Computed values

With DFT (r2SCAN), we obtain for Ag$_2$Au$_4$Ga (C2/m) an imaginary part of the interband dielectric function at 0.5 eV of 73, an imaginary part of the interband dielectric function at 0.75 eV of 64, an imaginary part of the interband dielectric function at 1 eV of 46, an imaginary part of the interband dielectric function at 1.25 eV of 38, an imaginary part of the interband dielectric function at 1.5 eV of 24 and an imaginary part of the interband dielectric function at 2 eV of 12.

Calculations on YPdPb (P-62m) with DFT (r2SCAN) yield an imaginary part of the interband dielectric function at 3 eV of 19 and an imaginary part of the interband dielectric function at 5 eV of 7.7.

With DFT (r2SCAN), we obtain for V$_8$Mn (I4/mmm) an imaginary part of the interband dielectric function at 3 eV of 23 and an imaginary part of the interband dielectric function at 5 eV of 8.5.

Calculations on La$_3$Te$_2$S (P-3m1) with r2SCAN+rVV10 yield an imaginary part of the interband dielectric function at 0.5 eV of 55, an imaginary part of the interband dielectric function at 0.75 eV of 20, an imaginary part of the interband dielectric function at 1 eV of 7.5, an imaginary part of the interband dielectric function at 1.25 eV of 4.6, an imaginary part of the interband dielectric function at 1.5 eV of 3.7 and an imaginary part of the interband dielectric function at 2 eV of 3.2.

Calculations on HfZr3Ni2 (Fmm2) with DFT (r2SCAN) yield an imaginary part of the interband dielectric function at 0.5 eV of 119, an imaginary part of the interband dielectric function at 0.75 eV of 91, an imaginary part of the interband dielectric function at 1 eV of 55, an imaginary part of the interband dielectric function at 1.25 eV of 44, an imaginary part of the interband dielectric function at 1.5 eV of 34 and an imaginary part of the interband dielectric function at 2 eV of 23.

With DFT (r2SCAN), we obtain for Ir$_2$ZnIn$_2$ (C2/c) an imaginary part of the interband dielectric function at 0.5 eV of 59, an imaginary part of the interband dielectric function at 0.75 eV of 44, an imaginary part of the interband dielectric function at 1 eV of 34, an imaginary part of the interband dielectric function at 1.25 eV of 28, an imaginary part of the interband dielectric function at 1.5 eV of 25 and an imaginary part of the interband dielectric function at 2 eV of 19.

With DFT (r2SCAN), we obtain for ZrSiSe (P4/nmm) an imaginary part of the interband dielectric function at 0.5 eV of 67, an imaginary part of the interband dielectric function at 0.75 eV of 29, an imaginary part of the interband dielectric function at 1 eV of 17, an imaginary part of the interband dielectric function at 1.25 eV of 9.9, an imaginary part of the interband dielectric function at 1.5 eV of 8.8 and an imaginary part of the interband dielectric function at 2 eV of 11.

Calculations on TiPtCuAu (I-4m2) with DFT (r2SCAN) yield an imaginary part of the interband dielectric function at 3 eV of 23 and an imaginary part of the interband dielectric function at 5 eV of 6.8.

Calculations on YNiRhGa$_2$ (I-4m2) with DFT (r2SCAN) yield an imaginary part of the interband dielectric function at 3 eV of 7.7 and an imaginary part of the interband dielectric function at 5 eV of 7.8.

Calculations on MoFeRhPt (I-4m2) with DFT (r2SCAN) yield an imaginary part of the interband dielectric function at 0.5 eV of 37, an imaginary part of the interband dielectric function at 0.75 eV of 31, an imaginary part of the interband dielectric function at 1 eV of 36, an imaginary part of the interband dielectric function at 1.25 eV of 43, an imaginary part of the interband dielectric function at 1.5 eV of 44 and an imaginary part of the interband dielectric function at 2 eV of 37.

Calculations on Sr$_2$Zn$_4$In$_3$Sn (P-4m2) with DFT (r2SCAN) yield an imaginary part of the interband dielectric function at 0.5 eV of 51, an imaginary part of the interband dielectric function at 0.75 eV of 31, an imaginary part of the interband dielectric function at 1 eV of 17, an imaginary part of the interband dielectric function at 1.25 eV of 14, an imaginary part of the interband dielectric function at 1.5 eV of 21 and an imaginary part of the interband dielectric function at 2 eV of 20.

Calculations on Sc$_2$IrGe$_2$ (P4/mbm) with DFT (r2SCAN) yield an imaginary part of the interband dielectric function at 3 eV of 19 and an imaginary part of the interband dielectric function at 5 eV of 11.

Calculations on Ta$_4$Ru (I4/m) with DFT (r2SCAN) yield an imaginary part of the interband dielectric function at 3 eV of 19 and an imaginary part of the interband dielectric function at 5 eV of 13.

With DFT (r2SCAN), we obtain for BaZn2SnSi (I4mm) an imaginary part of the interband dielectric function at 0.5 eV of 18, an imaginary part of the interband dielectric function at 0.75 eV of 15, an imaginary part of the interband dielectric function at 1 eV of 15, an imaginary part of the interband dielectric function at 1.25 eV of 19, an imaginary part of the interband dielectric function at 1.5 eV of 20 and an imaginary part of the interband dielectric function at 2 eV of 23.

Calculations on Y6P2TeSe3 (C2/m) with DFT (r2SCAN) yield an imaginary part of the interband dielectric function at 3 eV of 3.2 and an imaginary part of the interband dielectric function at 5 eV of 8.3.

Calculations on Hf$_2$NbC$_2$ (C2/c) with DFT (r2SCAN) yield an imaginary part of the interband dielectric function at 3 eV of 12 and an imaginary part of the interband dielectric function at 5 eV of 11.

With DFT (r2SCAN), we obtain for Ca$_3$Cu$_2$In$_3$ (C2/m) an imaginary part of the interband dielectric function at 0.5 eV of 64, an imaginary part of the interband dielectric function at 0.75 eV of 40, an imaginary part of the interband dielectric function at 1 eV of 29, an imaginary part of the interband dielectric function at 1.25 eV of 23, an imaginary part of the interband dielectric function at 1.5 eV of 18 and an imaginary part of the interband dielectric function at 2 eV of 12.

Calculations on La$_2$RhPd$_3$Al$_4$ (P-4m2) with DFT (r2SCAN) yield an imaginary part of the interband dielectric function at 0.5 eV of 87, an imaginary part of the interband dielectric function at 0.75 eV of 56, an imaginary part of the interband dielectric function at 1 eV of 39, an imaginary part of the interband dielectric function at 1.25 eV of 25, an imaginary part of the interband dielectric function at 1.5 eV of 18 and an imaginary part of the interband dielectric function at 2 eV of 15.

With DFT (r2SCAN), we obtain for TaNiRuPt (Pmmm) an imaginary part of the interband dielectric function at 0.5 eV of 27, an imaginary part of the interband dielectric function at 0.75 eV of 29, an imaginary part of the interband dielectric function at 1 eV of 28, an imaginary part of the interband dielectric function at 1.25 eV of 35, an imaginary part of the interband dielectric function at 1.5 eV of 37 and an imaginary part of the interband dielectric function at 2 eV of 42.

Calculations on La3Ga2Al9 (Immm) with DFT (r2SCAN) yield an imaginary part of the interband dielectric function at 3 eV of 17 and an imaginary part of the interband dielectric function at 5 eV of 6.6.

With DFT (r2SCAN), we obtain for Ag$_3$Au$_2$In (C2/c) an imaginary part of the interband dielectric function at 3 eV of 7.4 and an imaginary part of the interband dielectric function at 5 eV of 3.4.

Calculations on ScMg4Pd15 (P4/mmm) with DFT (r2SCAN) yield an imaginary part of the interband dielectric function at 3 eV of 10 and an imaginary part of the interband dielectric function at 5 eV of 5.3.

Calculations on Ag$_7$ZnGa$_2$Sn$_2$ (Cmmm) with DFT (r2SCAN) yield an imaginary part of the interband dielectric function at 0.5 eV of 73, an imaginary part of the interband dielectric function at 0.75 eV of 61, an imaginary part of the interband dielectric function at 1 eV of 35, an imaginary part of the interband dielectric function at 1.25 eV of 35, an imaginary part of the interband dielectric function at 1.5 eV of 22 and an imaginary part of the interband dielectric function at 2 eV of 16.

With DFT (r2SCAN), we obtain for LaMgCu$_4$Al$_2$ (R-3m) an imaginary part of the interband dielectric function at 3 eV of 14 and an imaginary part of the interband dielectric function at 5 eV of 5.4.

With DFT (r2SCAN), we obtain for Sc$_4$MgNi$_5$ (P4/mmm) an imaginary part of the interband dielectric function at 0.5 eV of 46, an imaginary part of the interband dielectric function at 0.75 eV of 26, an imaginary part of the interband dielectric function at 1 eV of 14, an imaginary part of the interband dielectric function at 1.25 eV of 12, an imaginary part of the interband dielectric function at 1.5 eV of 9.9 and an imaginary part of the interband dielectric function at 2 eV of 7.6.

With DFT (r2SCAN), we obtain for Ba$_2$Au$_3$Ga$_4$Si (P-4m2) an imaginary part of the interband dielectric function at 0.5 eV of 84, an imaginary part of the interband dielectric function at 0.75 eV of 62, an imaginary part of the interband dielectric function at 1 eV of 35, an imaginary part of the interband dielectric function at 1.25 eV of 30, an imaginary part of the interband dielectric function at 1.5 eV of 25 and an imaginary part of the interband dielectric function at 2 eV of 17.

With DFT (r2SCAN), we obtain for SmPdIn (P-62m) an imaginary part of the interband dielectric function at 3 eV of 13 and an imaginary part of the interband dielectric function at 5 eV of 6.4.

Calculations on Y3Ni2Si4 (C2/m) with DFT (r2SCAN) yield an imaginary part of the interband dielectric function at 0.5 eV of 51, an imaginary part of the interband dielectric function at 0.75 eV of 31, an imaginary part of the interband dielectric function at 1 eV of 21, an imaginary part of the interband dielectric function at 1.25 eV of 22, an imaginary part of the interband dielectric function at 1.5 eV of 18 and an imaginary part of the interband dielectric function at 2 eV of 16.

With DFT (r2SCAN), we obtain for Sr5Ca2Sn3N2 (Cmmm) an imaginary part of the interband dielectric function at 0.5 eV of 6.4, an imaginary part of the interband dielectric function at 0.75 eV of 4.3, an imaginary part of the interband dielectric function at 1 eV of 5.6, an imaginary part of the interband dielectric function at 1.25 eV of 6.7, an imaginary part of the interband dielectric function at 1.5 eV of 9.5 and an imaginary part of the interband dielectric function at 2 eV of 11.

With DFT (r2SCAN), we obtain for ZrNb$_2$Sb (Cmcm) an imaginary part of the interband dielectric function at 0.5 eV of 67, an imaginary part of the interband dielectric function at 0.75 eV of 53, an imaginary part of the interband dielectric function at 1 eV of 39, an imaginary part of the interband dielectric function at 1.25 eV of 36, an imaginary part of the interband dielectric function at 1.5 eV of 28 and an imaginary part of the interband dielectric function at 2 eV of 20.

With r2SCAN+rVV10, we obtain for K$_2$TeCl$_5$ (Cmcm) an imaginary part of the interband dielectric function at 0.5 eV of 0.00, an imaginary part of the interband dielectric function at 0.75 eV of 0.00, an imaginary part of the interband dielectric function at 1 eV of 0.00, an imaginary part of the interband dielectric function at 1.25 eV of 0.00, an imaginary part of the interband dielectric function at 1.5 eV of 0.01 and an imaginary part of the interband dielectric function at 2 eV of 0.04.

With DFT (r2SCAN), we obtain for HfCoZn (Cmcm) an imaginary part of the interband dielectric function at 3 eV of 15 and an imaginary part of the interband dielectric function at 5 eV of 8.6.